DFT results

compound	space group	method	remark	onset of direct absorption at 1 per μm [eV]	calculated onset above band gap [eV]	onset of direct absorption at 10 per μm [eV]	direct absorption at 589 nm [per μm]	efficiency of an ideal solar cell 0.5 μm thick by direct absorption [%]
monoclinic AgSbBr$_{4}$	C2/c	r²SCAN+rVV10 shifted to the HSE06 gap	-	2.91	0.14	3.22	0.00	5.3
Rb2LiVCl6	C2/m	r²SCAN+U shifted to the HSE06 gap	-	3.19	0.34	4.30	0.00	1.7
Na2Be2F7	C2/m	r²SCAN shifted to the HSE06 gap	-	3.07	0.20	3.48	0.00	3.8
monoclinic Rb$_{2}$GeOSeS	C2/m	r²SCAN+rVV10 shifted to the HSE06 gap	-	3.83	0.21	4.86	0.00	0.3
triclinic C$_{9}$H$_{13}$AgBr$_{2}$N$_{4}$S	P$\bar{1}$	r²SCAN+rVV10 shifted to the HSE06 gap	-	4.17	0.04	4.29	0.00	0.0
triclinic C$_{17}$H$_{14}$N$_{4}$OS	P$\bar{1}$	r²SCAN+rVV10 shifted to the HSE06 gap	-	3.54	0.08	3.55	0.00	1.1
C19H25NO8	P1	r²SCAN+rVV10 shifted to the HSE06 gap	-	4.35	0.01	4.78	0.00	0.0
trigonal Ni$_{2}$SrF$_{6}$	P$\bar{3}$1m	r²SCAN+U shifted to the HSE06 gap	-	6.44	0.11	8.31	0.00	0.0
triclinic C$_{10}$H$_{12}$F$_{6}$NO$_{2}$P	P$\bar{1}$	r²SCAN+rVV10 shifted to the HSE06 gap	-	3.03	0.05	3.16	0.00	3.7
monoclinic YLu$_{15}$O$_{24}$	C2	r²SCAN shifted to the HSE06 gap	-	5.40	0.05	6.57	0.00	0.0
monoclinic SbF$_{4}$	P2$_{1}$/c	r²SCAN+rVV10 shifted to the HSE06 gap	-	5.13	0.24	5.66	0.00	0.0
orthorhombic SrB$_{4}$O$_{7}$	Pmn2$_{1}$	r²SCAN shifted to the HSE06 gap	-	9.63	0.41	9.79	0.00	0.0
tetragonal TiMgRb$_{2}$S$_{4}$	I$\bar{4}$	r²SCAN+rVV10 shifted to the HSE06 gap	-	3.48	0.01	3.63	0.00	1.3
Np(OH)2Cl	P21/m	r²SCAN shifted to the HSE06 gap	-	3.67	0.02	5.41	0.00	0.6
triclinic C$_{7}$H$_{5}$ClN$_{2}$O$_{2}$	P$\bar{1}$	r²SCAN+rVV10 shifted to the HSE06 gap	-	3.34	0.27	3.59	0.00	1.9
triclinic CsHIF$_{7}$	P$\bar{1}$	r²SCAN shifted to the HSE06 gap	-	6.45	0.01	6.49	0.00	0.0
K2GePoO6	R3	r²SCAN shifted to the HSE06 gap	-	3.19	0.28	3.54	0.00	3.0
orthorhombic NbCrO$_{4}$	Pbcn	r²SCAN+U shifted to the HSE06 gap	-	3.69	0.18	4.24	0.00	0.6
orthorhombic FeZnMg$_{14}$O$_{16}$	Pmmm	r²SCAN+U shifted to the HSE06 gap	-	4.94	1.39	5.65	0.00	0.0
triclinic C$_{20}$H$_{19}$F	P$\bar{1}$	r²SCAN+rVV10 shifted to the HSE06 gap	-	3.93	0.06	4.02	0.00	0.1
GdYO2Se	P3m1	r²SCAN shifted to the HSE06 gap	-	3.98	0.78	4.59	0.00	0.3
C5H11MnNO6	Cc	r²SCAN+U+rVV10 shifted to the HSE06 gap	-	5.25	0.29	6.70	0.00	0.0
NaAl(PO4)F	C2/c	r²SCAN shifted to the HSE06 gap	-	9.00	1.25	9.60	0.00	0.0
monoclinic CdEuB$_{5}$O$_{10}$	P2$_{1}$/c	r²SCAN shifted to the HSE06 gap	-	2.81	0.03	2.83	0.00	6.8
monoclinic NiTi$_{2}$O$_{10}$P$_{2}$	P2$_{1}$/c	r²SCAN+U shifted to the HSE06 gap	-	4.78	0.12	5.05	0.00	0.0
BaBi(SeO3)2Cl	Cmc21	r²SCAN shifted to the HSE06 gap	-	5.14	0.10	5.46	0.00	0.0
monoclinic BiCsGeO$_{4}$	P2$_{1}$/m	r²SCAN shifted to the HSE06 gap	-	4.75	0.04	5.07	0.00	0.0
triclinic C$_{20}$H$_{8}$F$_{6}$O$_{6}$	P$\bar{1}$	r²SCAN+rVV10 shifted to the HSE06 gap	-	4.82	0.14	4.99	0.00	0.0
trigonal InSmSrBr$_{6}$	P$\bar{3}$1c	r²SCAN+rVV10 shifted to the HSE06 gap	4f levels left out	3.94	0.26	4.14	0.00	0.1
C5H5ClN2	P21/c	r²SCAN+rVV10 shifted to the HSE06 gap	-	3.97	0.03	4.03	0.00	0.0
orthorhombic Zn$_{3}$V$_{2}$O$_{18}$P$_{4}$	Fmm2	r²SCAN shifted to the HSE06 gap	-	3.15	0.05	3.50	0.00	2.9
monoclinic SnSr$_{2}$F$_{8}$	C2/m	r²SCAN shifted to the HSE06 gap	-	7.11	0.26	8.69	0.00	0.0